First-principles data

We ran optB88-vdW on Hf3ZrO8 (Cmmm, No. 65) (at a pressure of 5 GPa) and found that its volume is 10.6 Å³ per atom.